Calculated properties

crystal	space group	case	functional	band gap of the r2SCAN run from which G0W0 starts [eV]
NiMnF8	Imm2	start: r²SCAN	DFT (r2SCAN)	0.84
MnCrHfO7	P-3	start: r²SCAN	DFT (r2SCAN)	2.55